Computed values

According to r²SCAN+U, KFe2(PO4)2 (P21/c) has a distance between the nearest phosphorus and oxygen atoms of 1.52 Å, a distance between the nearest iron and oxygen atoms of 1.95 Å and a distance between the nearest potassium and oxygen atoms of 2.80 Å.
According to HSE06 hybrid DFT, Li2CuH3 (C2/c, #15) has a calculated band gap of 2.77 eV.
At the r2SCAN meta-GGA level, HfZrPd2 (P4/mmm, #123) shows a DOS at EF of 0.95 per eV per atom.
At the r²SCAN+rVV10 shifted to the HSE06 gap level, KLiCuBr3 (C2/m) shows a direct-transition absorption onset at α = 1 × 10⁴ cm⁻¹ of 4.07 eV, a calculated absorption onset relative to the band gap of 0.58 eV, a direct-transition absorption onset at α = 10 × 10⁴ cm⁻¹ of 4.92 eV, an α at 589 nm (direct transitions only) of 0.00 per μm and a photovoltaic efficiency limit of a 0.5 μm film from direct optical transitions of 0.4 %.